First-principles data

formula	symmetry	case	functional	surface energy per unit area [J/m^2]
NiIrSi(3 1 1) surface	F$\bar{4}$3m	spin polarisation off	r²SCAN	2.40
HfNb$_{12}$O$_{29}$(1 0 5) surface	I$\bar{4}$m2	-	r²SCAN	0.93